Simulation summary

1. C<sub>6</sub>H<sub>18</sub>Si<sub>2</sub>S (C2/c): rVV10 energy of formation -0.29 eV per atom